Calculated properties

MgYAg(10-10) surface [P-62m, hexagonal], d_slab = 19.6 Å by DFT (r2SCAN) -> work function 3.21 eV